Calculated properties

With r2SCAN+rVV10, we obtain for the reaction O-Zr(C5H5)(NMe2)2* + NH3 → O-Zr(NH2)(NMe2)2* + CpH (co-reactant's ligand exchange; following O-H* + ZrCp(NMe2)3 → O-Zr(C5H5)(NMe2)2* + HNMe2; the grafted Zr is bonded to one O of the surface) on α-cristobalite SiO2(101) at a hydroxyl coverage of 4.9 nm⁻² (one OH per silanol Si) (1.63 nm² surface cell) (remark: this method missed its lab check on barriers; a barrierless path may exist; a higher saddle may lie on the way) an activation energy Ea measured from the adsorbed state of 1.63 eV, an ETS relative to the separated reactants of 0.93 eV, a backward activation energy from the adsorbed product complex of 0.35 eV and an overall Ea (max. rise from any state to a later state, incl. desorption) of 1.81 eV.